Simulation summary

r²SCAN run on Sr3LuIrO6 in R-3c, #167 finished: Ir–O nearest-neighbor distance = 2.09 angstrom, Lu–O nearest-neighbor distance = 2.23 angstrom, Sr–O nearest-neighbor distance = 2.50 angstrom